Computed values

- bare InP(110) slab, recoil ejection of P from the surface, P recoil at polar 25° from the outward normal, random open azimuth, P 0.01 Å below the topmost atom with 3 bonds to surface In atoms, 1.47 nm² slab cell, 0 K: r2SCAN molecular dynamics (remark: not checked against measurements; from the kinematics of one elastic head-on hit from behind, so not a sputtering threshold) minimum He ion energy to give the threshold recoil 17.5 eV, minimum Ne ion energy to give the threshold recoil 7.42 eV, minimum Ar ion energy to give the threshold recoil 7.20 eV, minimum Kr ion energy to give the threshold recoil 8.99 eV, minimum Xe ion energy to give the threshold recoil 11.5 eV, minimum electron energy to give the threshold recoil 91.8 keV
- initially bare amorphous InGaZnO4, then with 0.9 HCl per nm² added, recoil ejection of Cl from the surface, Cl knocked outward at 0° to the surface normal, no atom higher, 2 Cl-Zn bonds to the substrate, 1.16 nm² supercell at 0 K: r2SCAN molecular dynamics (remark: not checked against measurements; the fragment may still share charge with the slab where its flight was stopped; not converged with the k-mesh; a learned potential made the glass; from the kinematics of one elastic head-on hit from behind, so not a sputtering threshold) minimum He ion energy to give the threshold recoil 13.0 eV, minimum Ne ion energy to give the threshold recoil 5.13 eV, minimum Ar ion energy to give the threshold recoil 4.76 eV, minimum Kr ion energy to give the threshold recoil 5.67 eV, minimum Xe ion energy to give the threshold recoil 7.08 eV, minimum electron energy to give the threshold recoil 71.6 keV
- diamond(100)-(2×1), with one H on each dimer atom, recoil ejection of H from the surface, H knocked outward at 0° to the surface normal, no atom higher, 1 H-C bond to the substrate, 1.01 nm² supercell at 0 K: r2SCAN molecular dynamics (remark: this method missed its lab check on differences between elements' cohesive energies; from the kinematics of one elastic head-on hit from behind, so not a sputtering threshold) minimum He ion energy to give the threshold recoil 7.44 eV, minimum Ne ion energy to give the threshold recoil 26.4 eV, minimum Ar ion energy to give the threshold recoil 49.8 eV, minimum Kr ion energy to give the threshold recoil 102 eV, minimum Xe ion energy to give the threshold recoil 158 eV, minimum electron energy to give the threshold recoil 2.19 keV
- HCl-modified Ge(100) (1.6 HCl nm⁻² added to the bare p(2×2) buckled-dimer surface), recoil ejection of Cl from the surface, Cl knocked outward at 0° to the surface normal, no atom higher, 1 Cl-Ge bond to the substrate, 1.28 nm² supercell at 0 K: r2SCAN molecular dynamics (remark: this method missed its lab check on differences between elements' cohesive energies; from the kinematics of one elastic head-on hit from behind, so not a sputtering threshold) minimum He ion energy to give the threshold recoil 10.8 eV, minimum Ne ion energy to give the threshold recoil 4.27 eV, minimum Ar ion energy to give the threshold recoil 3.96 eV, minimum Kr ion energy to give the threshold recoil 4.72 eV, minimum Xe ion energy to give the threshold recoil 5.89 eV, minimum electron energy to give the threshold recoil 60.2 keV